Within r2SCAN+rVV10, intermetallic CoSn2 (I4/mcm, No. 140) is found to have a calculated Eg of 0.00 eV.
Within r2SCAN meta-GGA, a (001)-oriented surface of samarium nickel silicide SmNiSi3 (Cmmm, No. 65) (without spin polarization) is found to have an E_surf of 1.72 J m-2.
Within r2SCAN meta-GGA, the nickel vanadium oxide Ni2V2O7 (P2_1/c, No. 14) is found to have a shear modulus G of 60 GPa and a Young's modulus of elasticity of 154 GPa.
Within DFT-LDA, the (10-11) surface of NdNi6Ge4 (P-6m2) (no spin) is found to have an E_surf of 1.73 J m-2.
Within r2SCAN meta-GGA, CuAg2AsSe4 (I-42m, No. 121) is found to have a theoretical density of 5.71 g/cm3, a cohesive energy of 2.93 eV/atom and a DOS at the Fermi level of 0.12 per eV per atom.
A (010)-oriented surface of sodium copper oxide NaCu3O2 (Ibam, No. 72) was studied in r2SCAN meta-GGA, where its IP equals 4.56 eV.
the hafnium zirconium oxide HfZrO4 (P2_1/c, No. 14) was studied in HSE06 hybrid DFT, where its calculated direct band gap equals 5.42 eV, its theoretical density equals 7.29 g/cm3 and its formation energy with respect to competing phases equals 42 meV per atom.
Within r2SCAN meta-GGA, Y6Te5S (C2/m, No. 12) is found to have a theoretical density of 5.92 g/cm3, a formation energy with respect to competing phases of 18 meV per atom, a cohesive energy of 4.92 eV/atom and a DOS at the Fermi level of 0.15 per eV per atom.
Within r2SCAN+rVV10, KNa2ErI6 (C2) is found to have a shear modulus G of 7 GPa and a Young's modulus of elasticity of 17 GPa.
Within r2SCAN meta-GGA, the calcium niobium oxide CaNbO4 (P-1, No. 2) is found to have a theoretical density of 3.86 g/cm3, a formation energy with respect to competing phases of 67 meV per atom and a cohesive energy of 6.16 eV/atom.
Within harmonic phonons (r2SCAN+U, with PBEsol+U's Born charges), MgMnSi2O6 (C2/c) is found to have a lowest q = 0 optical phonon wavenumber at the r2SCAN+U level (negative for an unstable mode) of 104 cm^-1, a highest zone-centre mode frequency from r²SCAN+U, neglecting LO–TO splitting of 1054 cm^-1, a wavenumber of the softest cell-doubling mode from r²SCAN+U (negative when imaginary) of 47 cm^-1, a largest imaginary phonon frequency (r2SCAN+U, reported as negative, 0 if none) of 0 cm^-1, a maximum phonon frequency (r2SCAN+U) of 1140 cm^-1 and an average vibrational frequency from r2SCAN with a Hubbard U correction of 472 cm^-1.
Within r2SCAN meta-GGA, the vanadium phosphide V4P3 (Cmcm, No. 63) is found to have a theoretical density of 5.33 g/cm3, a formation energy with respect to competing phases of -12 meV per atom, a cohesive energy of 5.06 eV/atom and a DOS at the Fermi level of 0.57 per eV per atom.
A (112)-oriented surface of rhodium zinc antimonide Rh4Zn3Sb (I4/mmm, No. 139) (slab: large) was studied in r2SCAN meta-GGA, where its oxygen adsorption energy calculated with the r²SCAN functional equals 0.68 eV, its adsorption energy of CO calculated with the r²SCAN functional equals -2.24 eV and its r2SCAN adsorption energy of O relative to that of CO equals 2.916 eV.
A (001)-oriented surface of rubidium titanium selenide Rb2Ti2Se5 (C2/m, No. 12) was studied in RPBE (remark: relaxed again to a c axis 8% longer than its try's), where its DFT-RPBE adsorption energy E_ads of H equals 0.67 eV.
In experiments on SnSrO3 (Pnma), the optical gap is 4.06 eV (perovskite). orthorhombic SnSrO3 (Pnma, No. 62) was studied in DD-r2SCANH with spin-orbit coupling, where its calculated Eg equals 4.81 eV.
In the lab, GeO2 (P42/mnm) shows a bulk modulus of 265 GPa (rutile). rutile GeO2 (P42/mnm) was studied in r2SCAN+U, where its bulk modulus equals 252 GPa.
A (111)-oriented surface of Co19Si8B4 (C2, No. 5) was studied in r2SCAN meta-GGA, where its adsorption energy of H2O calculated with the r²SCAN functional equals -0.71 eV, its adsorption energy of NH3 calculated with the r²SCAN functional equals -1.15 eV and its E_ads(H2O) − E_ads(NH3) (r2SCAN) equals 0.446 eV.
Within HSE06 hybrid DFT, orthorhombic W3Lu2O12 is found to have a calculated Eg of 6.29 eV.
Within r2SCAN meta-GGA, the (114) surface of Ni8ZnSi2 (Immm) (no spin) is found to have a work function φ of 4.84 eV.
Within HSE06 hybrid DFT, Ba4InTaO8 (Cmmm) is found to have a calculated direct band gap of 4.99 eV and a calculated E_gap with SO coupling of 4.86 eV.
Within r2SCAN meta-GGA, the scandium rhenium oxide Sc3ReO (Cmcm, No. 63) is found to have a V/N of 16.2 Å3/atom.
Within a hydrogen-like model (on r2SCAN's band mass), a fluorine substitutional on oxygen (FO) in titanium tin oxide Ti2SnO6 (P-31m, No. 162) (remark: a hydrogen-like estimate) is found to have a deepest defect level from the nearest band edge (HSE06) of 0.01 eV and a HSE06 dopant donor ionization energy EC − ED of 0.01 eV.
A (150)-oriented surface of intermetallic Zr2Zn2Al (Cmmm, No. 65) was studied in r2SCAN meta-GGA, where its E_surf equals 1.80 J m-2.
An oxygen interstitial defect (O_i) in zinc-blende AlP (F-43m, No. 216) was studied in r2SCAN, against HSE06's band edges, where its acceptor charge transition level referenced to the VBM equals 1.73 eV and its deepest defect level measured from the nearest band edge equals 0.56 eV.
Sr2CeTi2O7 (I4/mmm) was studied in r2SCAN+rVV10, where its heat of formation equals -3.47 eV/atom.
A (11-1)-oriented surface of zinc nickel tin oxide Zn2Ni3SnO8 (C2/m, No. 12) (slab: large) was studied in r2SCAN meta-GGA, where its hydrogen adsorption energy calculated with the r²SCAN functional equals -1.56 eV, its sulfur adsorption energy calculated with the r²SCAN functional equals 0.10 eV and its difference in adsorption energies (H minus S) at the r²SCAN level equals -1.67 eV.
Within DD-RSH-CAM with spin-orbit coupling, wurtzite BeSe (P6_3mc, No. 186) is found to have a calculated DD-RSH-CAM minimum direct gap minus fundamental gap of 0.91 eV.
Within HSE06 hybrid DFT, Ca4Bi2O9 (P-3c1) is found to have a V/N of 14.4 Å3/atom.
Within r2SCAN meta-GGA, the calcium aluminum zirconium oxide Ca3Al8ZrO16 (Cm, No. 8) (without spin polarization) is found to have a heat of formation of -3.20 eV/atom.
A (11-20)-oriented surface of scandium cadmium oxide Sc2CdO (R-3m, No. 166) was studied in r2SCAN meta-GGA, where its E_surf equals 1.23 J m-2.
Within r2SCAN meta-GGA, a (10-11)-oriented surface of intermetallic Ca3Cu2Al7 (R-3m, No. 166) (remark: on (10−11), next to Ca) is found to have an energy barrier for dissociating gaseous H2 on the surface (r²SCAN) of 0.169 eV, a r2SCAN H2* dissociation barrier of 0.27 eV and a r2SCAN transition-state energy for H2 dissociation of 0.17 eV.
Within an optimally tuned hybrid (PBE-based), the rubidium magnesium tin telluride Rb2MgSnTe4 (I-42m, No. 121) is found to have a tuned short-range exact-exchange admixture of 35.5 % and a WF spread Ω for the orbital used to tune the hybrid of 3.05 Å².